When the reaction BH2OC(CH3)(CHC(CH3)(O))* → acac* + BH2* on Rh(211) (acac: acetylacetonate) is calculated with harmonic transition-state theory on r2SCAN+rVV10//rev-vdW-DF2 (remark: the same calculation in rev-vdW-DF2 missed its lab check on barriers; the slab's lower magnetic state isn't used), the log₁₀ of the forward rate constant k_f (s⁻¹) at 200 °C is 4.1, the log₁₀ of the forward rate constant k_f (s⁻¹) at 300 °C is 5.7, the log₁₀ of the forward rate constant k_f (s⁻¹) at 400 °C is 6.9, the log10 of the backward rate constant in site⁻¹ s⁻¹ at 300 °C and unit coverages is 4.6 and the log10 of the reactive sticking probability at 300 °C is 0.0.
When AlH(CH3)2F(ads) → AlH(CH3)F(ads) + CH3(ads) on mixed-terminated (Al/Ir) IrAl(110) is calculated with harmonic transition-state theory on optB88-vdW//rev-vdW-DF2 (remark: the same calculation in rev-vdW-DF2 missed its lab check on barriers; a bond is so stretched that an adsorbate may be little more than its pieces), the log₁₀ of the forward rate constant k_f (s⁻¹) at 200 °C is 11.0, the log₁₀ of the forward rate constant k_f (s⁻¹) at 300 °C is 11.4, the log₁₀ of the forward rate constant k_f (s⁻¹) at 400 °C is 11.7 and the log10 of the backward rate constant in site⁻¹ s⁻¹ at 300 °C and unit coverages is 6.8.